First-principles data

AlNbO4 in P2/c was studied in r2SCAN, where its unit cell dimension a equals 4.543 angstrom, its cell length b equals 5.451 angstrom and its c-axis lattice parameter equals 4.867 angstrom.

Within r2SCAN+D3(BJ), Nb replacing Sb (3-fold site) in AsS2Sb2 in #12 (1-in-12 replacement) is found to have a unit cell dimension a of 10.52 angstrom, a cell length b of 3.994 angstrom, a c-axis lattice parameter of 11.87 angstrom, an avg. dopant–NN distance (3 neighbors) of 2.674 angstrom and a lattice volume change on a per-atom basis of -5.220 %.

Al replacing B in B2Ga2O7Sr in #155 (1-in-8 replacement) was studied in HSE06, where its unit cell dimension a equals 4.985 angstrom, its c-axis lattice parameter equals 24.74 angstrom, its avg. dopant–NN distance (3 neighbors) equals 1.682 angstrom and its lattice volume change on a per-atom basis equals 0.701 %.

Within r2SCAN, MgCrO3 in R-3 is found to have a unit cell dimension a of 4.976 angstrom and a c-axis lattice parameter of 13.67 angstrom.